Relaxed structures from a DFT study of a C vacancy near the interface of SiO2 on the polar faces of 4H-SiC (model 3)

They can include metastable forms and reference structures, such as a clean host or a free molecule. Learned potentials proposed many of the starting structures, and made any amorphous part.

A periodic cell (C90H8O62Si119, charge -3, net moment 1 μB), relaxed in r2SCAN:
279
Lattice="11.0972 0 0 -0.4268 11.089 0 -0.2774 0.1456 26.3739" pbc="T T T"
C 4.129 4.52 0.593
C 3.276 7.506 0.575
C 0.041 0.071 0.731
C 8.035 0.804 0.664
C 5.034 1.543 0.685
C 1.961 2.205 0.712
C 10.13 3.03 0.717
C 7.138 3.781 0.672
C 1.156 5.244 0.729
C 5.519 9.659 0.667
C 9.302 5.986 0.786
C 6.32 6.729 0.752
C 0.338 8.196 0.79
C 8.528 9.005 0.825
C 2.422 10.429 0.819
Si 3.717 2.77 1.224
Si 9.78 1.279 1.279
Si 6.738 2.041 1.314
Si 0.731 3.517 1.323
Si 8.856 4.261 1.327
Si 5.855 5.003 1.309
Si 2.865 5.763 1.266
Si 5.015 7.958 1.306
Si 4.19 10.9 1.281
Si -0.099 6.481 1.374
Si 8.039 7.225 1.353
Si 2.029 8.686 1.391
Si 10.252 9.47 1.444
Si 7.185 10.198 1.379
Si 1.635 0.567 1.602
C 3.731 2.789 3.141
C 9.734 1.288 3.186
C 6.73 2.034 3.192
C 0.749 3.526 3.207
C 8.857 4.25 3.21
C 5.863 4.998 3.187
C 2.885 5.752 3.165
C -0.096 6.481 3.243
C 8.024 7.233 3.226
C 5.012 7.957 3.191
C 7.173 10.176 3.239
C 4.172 10.902 3.18
C 2.044 8.692 3.253
C 10.2 9.453 3.302
C 1.63 0.602 3.361
Si 8.447 2.515 3.838
Si 5.439 3.271 3.817
Si 2.459 4.02 3.822
Si 7.581 5.492 3.843
Si 4.58 6.233 3.832
Si 6.3 0.304 3.851
Si 3.347 1.074 3.871
Si 0.323 1.815 3.894
Si 10.57 4.757 3.861
Si 1.61 6.979 3.881
Si 9.739 7.725 3.899
Si 6.725 8.444 3.855
Si 3.728 9.182 3.875
Si 8.901 10.657 3.896
Si 0.808 9.97 4.098
C 6.301 0.289 5.737
C 3.339 1.056 5.741
C 8.436 2.505 5.731
C 5.44 3.261 5.711
C 2.461 4.004 5.721
C 10.568 4.734 5.75
C 7.57 5.474 5.732
C 4.58 6.22 5.723
C 6.708 8.427 5.74
C 0.322 1.791 5.759
C 1.6 6.944 5.755
C 9.704 7.677 5.769
C 3.695 9.175 5.751
C 8.902 10.627 5.769
Si 1.581 0.388 6.288
Si 6.72 2.017 6.343
Si 5.859 4.986 6.346
Si 9.734 1.263 6.37
Si 3.729 2.763 6.354
Si 0.757 3.496 6.372
Si 8.861 4.238 6.353
Si 2.873 5.737 6.369
Si -0.1 6.469 6.38
Si 8.007 7.207 6.368
Si 4.974 7.952 6.366
Si 1.813 8.771 6.402
Si 10.349 9.379 6.431
Si 7.184 10.143 6.362
Si 4.146 10.883 6.364
C 6.715 2.015 8.228
C 3.726 2.765 8.241
C 8.864 4.24 8.236
C 5.855 4.978 8.233
C 7.148 10.136 8.247
C 1.594 0.527 8.267
C 9.717 1.273 8.252
C 0.754 3.503 8.266
C 2.878 5.715 8.265
C -0.097 6.467 8.28
C 8.003 7.195 8.255
C 5 7.926 8.257
C 2.027 8.657 8.328
C 10.13 9.403 8.339
C 4.15 10.883 8.254
Si 8.008 0.774 8.849
Si 7.15 3.75 8.84
Si 4.992 1.523 8.858
Si 2.026 2.251 8.885
Si 10.139 2.995 8.875
Si 4.146 4.48 8.888
Si 1.173 5.23 8.906
Si 9.293 5.971 8.885
Si 6.297 6.705 8.87
Si 3.291 7.438 8.914
Si 8.441 8.916 8.908
Si 5.434 9.652 8.871
Si 2.437 10.384 8.898
Si 10.564 11.127 8.914
Si 0.323 8.193 8.954
C 7.997 0.764 10.722
C 4.984 1.522 10.745
C 7.154 3.749 10.709
C 2.035 2.276 10.812
C 10.133 2.993 10.764
C 4.148 4.48 10.791
C 1.169 5.231 10.813
C 9.306 5.97 10.775
C 6.307 6.7 10.752
C 3.294 7.418 10.839
C 8.441 8.907 10.812
C 5.433 9.64 10.762
C 2.444 10.395 10.811
C 10.551 11.148 10.836
C 0.325 8.194 10.882
Si 6.713 2.012 11.273
Si 1.597 0.548 11.429
Si 9.662 1.283 11.42
Si 0.732 3.503 11.406
Si 8.861 4.243 11.36
Si 5.879 4.974 11.354
Si 8.017 7.17 11.431
Si 5.018 7.905 11.389
Si 7.149 10.132 11.372
Si 4.159 10.878 11.379
Si 3.749 2.766 11.458
Si 2.867 5.69 11.473
Si -0.1 6.465 11.467
Si 2.041 8.682 11.488
Si 10.134 9.43 11.502
C 6.704 1.981 13.073
C 8.885 4.246 13.193
C 5.861 4.969 13.179
C 7.131 10.115 13.25
C 1.598 0.576 13.324
C 9.609 1.286 13.341
C 0.705 3.507 13.294
C 8.03 7.153 13.297
C 5.024 7.876 13.269
C 4.178 10.869 13.269
C 3.777 2.764 13.435
C 2.854 5.667 13.439
C -0.076 6.476 13.39
C 2.073 8.707 13.443
C 10.151 9.456 13.48
Si 6.313 0.326 13.752
Si 0.227 1.784 13.831
Si 6.751 8.35 13.812
Si 3.352 1.015 13.9
Si 8.254 2.627 13.895
Si 5.65 3.265 13.924
Si 10.504 4.747 13.889
Si 4.63 6.128 13.86
Si 2.386 3.9 14.028
Si 1.633 6.977 14.033
Si 9.683 7.676 13.989
Si 3.85 9.149 13.96
Si 8.773 10.657 13.978
Si 7.534 5.276 14.062
Si 0.794 9.981 14.057
C 7.113 3.545 15.155
O 6.402 0.489 15.384
O 3.417 0.839 15.535
O 0.09 1.852 15.456
O 10.296 4.814 15.544
O 4.779 5.957 15.491
H 9.657 7.63 15.476
O 6.708 8.278 15.451
O 4.21 9.127 15.609
O 8.453 10.683 15.628
O 2.057 3.623 15.685
O 1.748 7.149 15.692
O 1.009 10.226 15.722
H 7.143 3.614 16.234
Si 7.095 11.088 16.429
Si 1.017 2.632 16.512
Si 5.556 8.744 16.475
Si 2.397 0.157 16.576
Si 10.546 4.861 17.121
Si 4.711 6.058 17.076
Si 1.865 6.742 17.243
O 1.702 1.428 17.341
O 6.305 9.939 17.292
O 7.886 1.184 17.461
O 0.023 3.403 17.541
O 5.238 7.534 17.513
O 0.612 5.844 17.594
O 3.191 5.892 17.562
O 5.516 4.865 17.801
O 2.733 10.533 17.808
O 9.341 5.469 18.04
O 1.819 7.876 18.408
Si 7.593 1.653 18.947
O 7.042 3.172 19.026
Si 5.733 4.104 19.198
Si 9.648 6.26 19.442
O 10.511 7.655 19.442
Si 2.59 10.534 19.413
O 4.476 3.175 19.634
O 6.516 0.68 19.693
Si 0.918 8.227 19.713
O 8.988 1.588 19.776
O 1.164 9.84 19.841
O 3.839 9.618 19.922
O 8.196 6.663 20.017
O 3.075 0.938 20.064
O 5.989 5.217 20.345
O 10.45 5.179 20.368
O 5.905 7.877 20.506
Si 3.851 2.183 20.762
Si 6.787 6.55 20.786
Si 4.791 8.931 21.034
O 1.373 7.636 21.166
Si 6.277 0.603 21.305
Si 9.052 1.685 21.381
O 5.024 1.544 21.684
O 2.92 3.052 21.749
O 9.42 3.186 21.811
Si 10.365 4.492 21.825
O 5.587 10.159 21.753
O 10.123 0.655 21.997
O 7.601 1.244 21.979
O 3.835 8.11 22.033
O 2.78 5.698 22.084
Si 2.477 7.28 22.301
O 7.114 6.385 22.366
O 0.697 4.128 22.459
Si 2.301 4.253 22.635
O 9.648 5.562 22.775
O 8.74 9.645 23.253
Si 8.26 6.002 23.435
Si 9.5 11.066 23.451
O 2.022 7.618 23.85
O -0.125 11.033 24.103
O 2.727 4.194 24.204
O 8.674 7.291 24.29
O 9.021 0.854 24.445
Si 8.062 8.753 24.43
O 7.781 4.907 24.485
O 6.456 8.627 24.508
O 5.293 4.164 24.593
O 5.971 11.109 24.65
O 7.131 2.439 24.656
O 4.073 6.422 24.728
O 3.973 9.123 24.665
Si 3.93 4.845 25.117
Si 3.174 7.752 25.061
Si 7.591 1.005 25.199
Si 6.761 3.887 25.207
Si 5.393 9.685 25.199
Si 0.824 0.408 25.561
O 1.357 1.989 25.655
O 8.548 9.449 25.788
O 1.752 10.567 25.761
H 4.767 1.669 25.96
H 9.881 3.198 25.993
H 0.825 5.395 26.004
H 6.062 6.871 26.031
H 9.061 6.143 26.072
H 0.052 8.365 26.067

A periodic cell (C90H8O62Si119, charge -3, net moment 1 μB), relaxed in r2SCAN:
279
Lattice="11.0972 0 0 -0.4268 11.089 0 -0.2774 0.1456 26.3739" pbc="T T T"
C 3.292 7.464 0.546
C 4.131 4.482 0.592
C 0.045 0.041 0.746
C 8.04 0.783 0.667
C 5.036 1.518 0.69
C 10.137 3.004 0.726
C 7.142 3.755 0.671
C 1.161 5.206 0.733
C 6.328 6.699 0.741
C 5.521 9.636 0.661
C 1.963 2.165 0.765
C 9.306 5.958 0.778
C 0.341 8.163 0.768
C 8.529 8.98 0.817
C 2.428 10.396 0.823
Si 3.718 2.736 1.246
Si 9.784 1.256 1.288
Si 6.741 2.018 1.317
Si 0.734 3.485 1.35
Si 8.86 4.237 1.326
Si 5.859 4.975 1.306
Si 2.873 5.727 1.257
Si 8.044 7.199 1.345
Si 5.025 7.928 1.289
Si 2.045 8.639 1.346
Si 4.192 10.877 1.283
Si -0.095 6.45 1.364
Si 10.254 9.435 1.435
Si 7.187 10.175 1.374
Si 1.631 0.507 1.651
C 9.737 1.271 3.195
C 6.731 2.018 3.194
C 3.725 2.748 3.162
C 0.751 3.488 3.229
C 8.86 4.234 3.21
C 5.866 4.973 3.186
C 2.898 5.71 3.156
C -0.09 6.455 3.233
C 8.029 7.213 3.22
C 5.028 7.93 3.174
C 2.082 8.621 3.183
C 7.175 10.161 3.233
C 4.174 10.882 3.181
C 10.199 9.417 3.287
C 1.617 0.505 3.436
Si 8.446 2.505 3.842
Si 5.434 3.25 3.824
Si 2.462 3.992 3.831
Si 7.584 5.478 3.839
Si 4.587 6.213 3.824
Si 6.735 8.429 3.845
Si 3.747 9.153 3.84
Si 6.3 0.291 3.851
Si 3.332 1.03 3.905
Si 0.324 1.773 3.928
Si 10.574 4.739 3.866
Si 1.627 6.936 3.853
Si 9.743 7.707 3.894
Si 8.903 10.643 3.888
Si 0.837 9.79 4.086
C 6.285 0.304 5.736
C 8.423 2.531 5.734
C 5.428 3.263 5.717
C 2.458 4.009 5.728
C 7.577 5.496 5.729
C 4.585 6.224 5.715
C 1.614 6.952 5.732
C 6.719 8.438 5.732
C 3.734 9.178 5.721
C 3.292 1.037 5.775
C 0.302 1.821 5.788
C 10.566 4.765 5.753
C 9.738 7.744 5.766
C 8.858 10.672 5.76
Si 6.711 2.031 6.346
Si 5.862 4.996 6.343
Si 1.882 8.812 6.263
Si 1.492 0.419 6.43
Si 9.708 1.299 6.377
Si 3.712 2.76 6.366
Si 0.75 3.524 6.383
Si 8.861 4.263 6.354
Si 2.877 5.745 6.362
Si -0.09 6.51 6.372
Si 8.032 7.239 6.361
Si 4.993 7.955 6.354
Si 10.324 9.55 6.405
Si 7.162 10.162 6.358
Si 4.136 10.892 6.365
C 6.71 2.037 8.231
C 8.863 4.267 8.237
C 5.857 5.002 8.23
C 8.009 7.223 8.247
C 5.001 7.949 8.245
C 7.144 10.16 8.244
C 1.591 0.59 8.342
C 9.709 1.302 8.26
C 3.723 2.791 8.251
C 0.751 3.537 8.277
C 2.877 5.742 8.258
C -0.095 6.499 8.271
C 2.013 8.706 8.263
C 10.135 9.45 8.322
C 4.147 10.903 8.254
Si 7.149 3.774 8.84
Si 10.984 0.076 8.94
Si 8.002 0.798 8.852
Si 4.988 1.547 8.862
Si 2.028 2.3 8.919
Si 10.136 3.025 8.881
Si 4.148 4.51 8.886
Si 1.171 5.264 8.904
Si 9.296 6 8.879
Si 6.3 6.73 8.861
Si 3.279 7.476 8.883
Si 0.325 8.231 8.924
Si 8.446 8.946 8.896
Si 5.432 9.674 8.867
Si 2.432 10.415 8.899
C 7.993 0.79 10.724
C 4.981 1.548 10.748
C 7.154 3.775 10.708
C 6.307 6.727 10.744
C 2.037 2.315 10.835
C 10.132 3.02 10.77
C 4.148 4.51 10.79
C 1.167 5.262 10.811
C 9.306 5.998 10.769
C 3.288 7.451 10.818
C 8.444 8.935 10.803
C 5.432 9.665 10.758
C 2.443 10.42 10.811
C 10.971 0.09 10.852
C 0.326 8.227 10.864
Si 6.711 2.038 11.274
Si 1.597 0.579 11.432
Si 9.656 1.312 11.428
Si 0.73 3.537 11.415
Si 8.859 4.272 11.359
Si 5.88 5.003 11.35
Si 8.017 7.198 11.422
Si 5.013 7.931 11.378
Si 7.148 10.157 11.368
Si 4.158 10.903 11.379
Si 3.751 2.798 11.467
Si 2.865 5.722 11.464
Si -0.101 6.498 11.458
Si 2.038 8.71 11.481
Si 10.134 9.457 11.499
C 6.703 2.007 13.075
C 8.883 4.273 13.192
C 5.862 4.995 13.175
C 7.13 10.14 13.245
C 1.599 0.603 13.327
C 9.605 1.314 13.348
C 0.703 3.536 13.3
C 8.028 7.181 13.289
C 5.02 7.9 13.26
C 4.177 10.894 13.269
C 3.78 2.791 13.442
C 2.853 5.694 13.434
C -0.078 6.505 13.384
C 2.071 8.732 13.438
C 10.15 9.481 13.476
Si 6.312 0.35 13.75
Si 0.226 1.811 13.834
Si 6.748 8.374 13.804
Si 3.352 1.04 13.903
Si 8.252 2.656 13.896
Si 5.651 3.293 13.925
Si 10.501 4.777 13.888
Si 4.628 6.152 13.855
Si 2.386 3.927 14.03
Si 1.631 7.003 14.028
Si 9.68 7.703 13.984
Si 3.847 9.172 13.955
Si 8.771 10.68 13.976
Si 7.533 5.305 14.059
Si 0.793 10.006 14.055
C 7.112 3.572 15.156
O 6.403 0.509 15.382
O 6.704 8.296 15.442
O 3.419 0.857 15.537
O 0.093 1.874 15.459
O 10.296 4.84 15.543
O 4.779 5.973 15.486
H 9.651 7.653 15.471
O 4.207 9.143 15.605
O 8.452 10.697 15.626
O 2.059 3.647 15.687
O 1.745 7.168 15.688
O 1.006 10.248 15.719
H 7.142 3.642 16.235
Si 7.093 11.101 16.426
Si 1.021 2.653 16.513
Si 5.553 8.758 16.47
Si 2.396 0.175 16.576
Si 10.546 4.88 17.119
Si 4.712 6.069 17.072
Si 1.866 6.757 17.238
O 1.706 1.448 17.342
O 6.301 9.952 17.288
O 7.887 1.195 17.459
O 0.024 3.422 17.541
O 5.239 7.547 17.507
O 0.612 5.863 17.594
O 3.191 5.906 17.555
O 5.515 4.876 17.8
O 2.727 10.541 17.804
O 9.341 5.482 18.04
O 1.823 7.889 18.405
Si 7.595 1.658 18.947
O 7.046 3.177 19.026
Si 5.736 4.11 19.195
Si 9.65 6.269 19.444
O 10.514 7.662 19.443
Si 2.593 10.534 19.409
O 4.479 3.18 19.632
O 6.516 0.685 19.691
Si 0.922 8.231 19.712
O 8.99 1.578 19.774
O 1.168 9.844 19.848
O 3.842 9.616 19.912
O 8.2 6.672 20.02
O 3.086 0.937 20.06
O 5.993 5.222 20.343
O 10.447 5.184 20.371
O 5.91 7.882 20.495
Si 3.858 2.183 20.757
Si 6.789 6.556 20.784
Si 4.792 8.93 21.025
O 1.379 7.628 21.159
Si 6.28 0.602 21.303
Si 9.058 1.673 21.38
O 5.032 1.55 21.682
O 2.916 3.041 21.743
O 5.582 10.159 21.749
O 9.423 3.176 21.801
Si 10.361 4.485 21.822
O 10.134 0.649 22
O 7.609 1.229 21.98
O 3.841 8.098 22.019
O 2.788 5.682 22.067
Si 2.486 7.263 22.287
O 7.112 6.393 22.364
O 0.695 4.125 22.452
Si 2.3 4.243 22.627
O 9.635 5.539 22.782
O 8.766 9.631 23.25
Si 8.25 5.996 23.435
Si 9.518 11.056 23.453
O 2.041 7.586 23.84
O -0.112 11.039 24.114
O 2.719 4.176 24.197
O 8.683 7.28 24.289
Si 8.075 8.744 24.423
O 9.031 0.83 24.451
O 7.747 4.914 24.487
O 6.469 8.621 24.494
O 5.282 4.096 24.595
O 7.167 2.427 24.651
O 4.098 6.378 24.709
O 3.988 9.091 24.654
O 5.973 11.1 24.652
Si 3.2 7.709 25.042
Si 3.932 4.804 25.112
Si 7.601 0.988 25.201
Si 6.76 3.862 25.207
Si 5.4 9.669 25.192
Si 0.831 0.394 25.583
O 1.363 1.969 25.706
O 8.551 9.439 25.784
O 1.761 10.558 25.766
H 4.763 1.654 25.966
H 9.898 3.174 26.002
H 0.826 5.339 26.009
H 6.075 6.834 26.021
H 0.034 8.328 26.045
H 9.062 6.114 26.065

A periodic cell (C90H8O62Si119, charge -2), relaxed in r2SCAN:
279
Lattice="11.0972 0 0 -0.4268 11.089 0 -0.2774 0.1456 26.3739" pbc="T T T"
C 4.134 4.536 0.599
C 3.281 7.519 0.578
C 0.04 0.091 0.706
C 8.033 0.815 0.655
C 5.038 1.557 0.68
C 1.964 2.23 0.682
C 10.13 3.046 0.711
C 7.144 3.793 0.672
C 1.16 5.263 0.735
C 5.52 9.668 0.657
C 9.31 6.002 0.792
C 6.33 6.739 0.756
C 0.342 8.213 0.792
C 8.526 9.018 0.818
C 2.424 10.448 0.798
Si 3.718 2.783 1.217
Si 9.776 1.294 1.264
Si 6.741 2.052 1.309
Si 0.732 3.531 1.315
Si 8.86 4.275 1.324
Si 5.862 5.014 1.31
Si 2.869 5.777 1.27
Si 5.024 7.968 1.299
Si 4.193 10.912 1.267
Si -0.093 6.499 1.38
Si 8.047 7.239 1.356
Si 2.037 8.706 1.377
Si 10.248 9.493 1.421
Si 7.181 10.21 1.368
Si 1.639 0.6 1.56
C 3.729 2.796 3.139
C 9.726 1.3 3.174
C 6.73 2.045 3.189
C 0.747 3.536 3.202
C 8.863 4.266 3.21
C 5.872 5.006 3.193
C 2.886 5.769 3.177
C 8.04 7.251 3.236
C 5.023 7.961 3.188
C 2.055 8.719 3.249
C 7.166 10.186 3.232
C 4.175 10.908 3.168
C 1.632 0.643 3.308
C -0.086 6.504 3.256
C 10.195 9.482 3.286
Si 6.295 0.317 3.845
Si 8.446 2.531 3.834
Si 5.435 3.275 3.814
Si 2.455 4.025 3.817
Si 7.591 5.506 3.842
Si 4.589 6.238 3.83
Si 3.341 1.07 3.873
Si 0.313 1.818 3.897
Si 10.578 4.771 3.86
Si 1.619 7.012 3.882
Si 9.757 7.76 3.898
Si 6.734 8.454 3.852
Si 3.755 9.192 3.864
Si 8.879 10.681 3.882
Si 0.811 10.025 3.97
C 6.289 0.303 5.739
C 3.295 0.981 5.726
C 0.295 1.734 5.741
C 8.421 2.534 5.732
C 5.42 3.25 5.712
C 2.449 4.007 5.719
C 7.588 5.499 5.737
C 4.59 6.215 5.726
C 6.739 8.428 5.745
C 3.817 9.16 5.748
C 10.585 4.757 5.754
C 1.618 7.041 5.774
C 9.769 7.773 5.787
C 8.797 10.675 5.762
Si 1.035 10.999 6.245
Si 6.713 2.025 6.338
Si 3.69 2.708 6.335
Si 8.872 4.256 6.348
Si 5.863 4.977 6.34
Si 9.715 1.291 6.359
Si 0.752 3.445 6.354
Si 2.876 5.746 6.366
Si -0.075 6.507 6.387
Si 8.044 7.236 6.37
Si 5.035 7.928 6.369
Si 7.135 10.157 6.368
Si 4.15 10.899 6.357
Si 2.091 8.82 6.473
Si 10.165 9.566 6.481
C 6.711 2.003 8.231
C 3.714 2.731 8.231
C 8.868 4.235 8.239
C 5.855 4.962 8.234
C 1.575 0.459 8.285
C 9.707 1.259 8.257
C 0.753 3.476 8.258
C 2.879 5.698 8.264
C -0.089 6.46 8.286
C 8.009 7.186 8.261
C 5.011 7.909 8.269
C 7.14 10.123 8.268
C 4.148 10.867 8.262
C 2.059 8.627 8.373
C 10.101 9.391 8.381
Si 7.151 3.733 8.827
Si 8.002 0.764 8.855
Si 4.988 1.506 8.854
Si 2.012 2.194 8.853
Si 10.142 2.975 8.861
Si 4.136 4.448 8.864
Si 1.176 5.204 8.895
Si 9.3 5.965 8.878
Si 6.304 6.689 8.864
Si 3.308 7.402 8.938
Si 8.422 8.894 8.941
Si 5.429 9.64 8.881
Si 2.436 10.374 8.923
Si 10.559 11.117 8.938
Si 0.327 8.183 8.956
C 7.991 0.747 10.741
C 7.154 3.732 10.701
C 4.985 1.509 10.753
C 2.03 2.252 10.809
C 10.138 2.97 10.755
C 4.136 4.457 10.773
C 1.169 5.214 10.812
C 9.31 5.963 10.775
C 6.31 6.687 10.754
C 5.43 9.626 10.781
C 2.45 10.38 10.837
C 3.302 7.396 10.859
C 0.328 8.187 10.889
C 8.429 8.878 10.867
C 10.537 11.132 10.87
Si 6.71 1.998 11.278
Si 8.873 4.224 11.308
Si 5.862 4.958 11.301
Si 1.594 0.532 11.437
Si 9.656 1.27 11.427
Si 3.742 2.747 11.444
Si 0.735 3.483 11.396
Si 8.012 7.134 11.444
Si 5.019 7.893 11.398
Si 7.138 10.117 11.397
Si 4.159 10.867 11.394
Si 2.866 5.67 11.47
Si -0.091 6.455 11.462
Si 2.046 8.671 11.496
Si 10.133 9.415 11.522
C 6.705 1.98 13.097
C 8.896 4.235 13.139
C 5.845 4.967 13.127
C 1.597 0.568 13.336
C 0.701 3.494 13.294
C 5.024 7.865 13.282
C 7.128 10.096 13.282
C 4.182 10.866 13.289
C 9.6 1.283 13.366
C 3.78 2.761 13.448
C 2.857 5.653 13.446
C -0.07 6.464 13.394
C 8.018 7.088 13.383
C 2.074 8.7 13.448
C 10.143 9.439 13.503
Si 6.311 0.319 13.779
Si 0.23 1.774 13.845
Si 3.35 1.007 13.918
Si 8.272 2.635 13.862
Si 5.633 3.28 13.887
Si 10.508 4.737 13.884
Si 7.525 5.246 13.886
Si 4.624 6.122 13.863
Si 6.734 8.336 13.857
Si 2.38 3.893 14.039
Si 1.642 6.973 14.037
Si 9.708 7.66 14.027
Si 3.846 9.144 13.97
Si 8.769 10.645 14.008
Si 0.798 9.973 14.076
C 7.15 3.709 15.115
O 6.427 0.545 15.403
O 0.083 1.847 15.465
O 10.218 4.808 15.528
O 4.843 5.932 15.485
H 9.698 7.616 15.513
O 6.7 8.244 15.49
O 3.417 0.841 15.55
O 4.213 9.13 15.614
O 2.042 3.621 15.687
O 1.761 7.164 15.687
O 1.012 10.224 15.733
O 8.446 10.669 15.653
H 7.156 3.702 16.2
Si 1.007 2.629 16.524
Si 5.539 8.737 16.503
Si 7.094 11.093 16.457
Si 2.396 0.156 16.595
Si 10.515 4.863 17.108
Si 4.705 6.039 17.075
Si 1.86 6.734 17.236
O 6.286 9.944 17.297
O 1.696 1.43 17.351
O 7.892 1.195 17.472
O 0 3.409 17.528
O 0.589 5.85 17.538
O 3.175 5.855 17.514
O 5.202 7.524 17.523
O 5.512 4.856 17.805
O 2.736 10.53 17.817
O 9.322 5.476 18.031
O 1.831 7.844 18.419
Si 7.596 1.664 18.964
O 7.038 3.179 19.024
Si 5.725 4.102 19.213
Si 9.638 6.257 19.445
O 10.514 7.643 19.43
Si 2.59 10.53 19.426
O 4.469 3.17 19.638
O 6.522 0.683 19.696
Si 0.919 8.213 19.719
O 8.993 1.61 19.781
O 1.165 9.825 19.834
O 3.845 9.621 19.925
O 8.187 6.663 20.015
O 3.066 0.936 20.07
O 5.979 5.221 20.349
O 10.441 5.166 20.354
O 5.901 7.877 20.508
Si 3.844 2.179 20.772
Si 6.782 6.553 20.795
Si 4.792 8.933 21.044
O 1.369 7.625 21.17
Si 6.279 0.605 21.311
Si 9.053 1.697 21.39
O 5.021 1.54 21.685
O 2.919 3.053 21.758
O 9.422 3.194 21.827
Si 10.367 4.499 21.826
O 5.594 10.16 21.756
O 10.12 0.655 21.987
O 7.599 1.257 21.98
O 3.829 8.118 22.037
O 2.792 5.7 22.086
Si 2.477 7.279 22.308
O 7.112 6.386 22.371
O 0.701 4.143 22.457
Si 2.305 4.259 22.642
O 9.652 5.584 22.76
O 8.735 9.647 23.244
Si 8.266 6.008 23.435
Si 9.496 11.066 23.441
O 2.02 7.618 23.854
O -0.125 11.035 24.084
O 2.731 4.205 24.211
O 8.672 7.297 24.294
O 9.019 0.859 24.435
Si 8.056 8.758 24.422
O 7.799 4.907 24.485
O 6.45 8.631 24.497
O 5.3 4.182 24.597
O 5.97 11.116 24.64
O 7.128 2.447 24.652
O 4.079 6.436 24.732
O 3.967 9.135 24.661
Si 3.935 4.859 25.119
Si 3.174 7.762 25.059
Si 7.59 1.012 25.189
Si 6.768 3.897 25.205
Si 5.391 9.693 25.188
Si 0.826 0.424 25.535
O 1.358 2.007 25.627
O 1.753 10.58 25.741
O 8.538 9.459 25.78
H 4.771 1.683 25.955
H 9.878 3.217 25.986
H 0.828 5.422 26.01
H 6.08 6.878 26.035
H 9.074 6.163 26.078
H 0.057 8.374 26.069
